According to LAK on r2SCAN geometries, an O atom (bonded to 3 In and 1 Ga; 2.97 Å from the defect) at an O vacancy holding one H (charge +1; as H on metal; the missing O was bonded to 3 In and 1 Zn; nearest metals Zn at 2.1 Å, In at 2.1 Å, In at 2.6 Å, In at 2.8 Å and Ga at 3.0 Å) in am-InGaZnO₄ (remark: such values missed their lab check; a learned potential made the glass; the structure isn't a minimum in HSE06) has a C_Q (e²qQ/h) of ¹⁷O of 2.94 MHz.